Calculated properties

Ti2MnIr2PdSn2 (P-4m2) by PET-OMat-S (machine-learned potential) => elastic tensor component C44 77.55 GPa, polycrystalline Poisson's ratio ν (Hill average) 0.339, vL (polycrystal) 4.664 km/s, S-wave velocity of the polycrystalline material 2.303 km/s, elastic-constant Debye temperature TD 306.5 K
La₂CuAu₃In₄ (P-4m2) by GGA-PBEsol (remark: doubtful) => density of states N(E) averaged over approximately EF ± 0.2 eV 0.588 states/eV per atom